Calculated properties

H_i point defect near the interface of a-ZrO₂ on a-Al₂O₃, amorphous ZrO₂ layer, 5.8 Å away from interface 2, bonded to 1 oxygen when the charge is +1 and to 2 zirconium when it is -1 by HSE06 hybrid DFT (remark: one site in one model; this method missed its lab check) -> transition level above valence band of amorphous ZrO2 (+1/-1) 4.01 eV, transition level below conduction band of amorphous ZrO2 (+1/-1) 1.06 eV, transition level above valence band of amorphous Al2O3 (+1/-1) 3.64 eV, transition level below conduction band of amorphous Al2O3 (+1/-1) 1.80 eV